Compound  Space group  System  Method  Mean atomic volume [Å^3/atom]
LaYO4  P1  +3% biaxial strain in the (010) plane  PBEsol0  14.2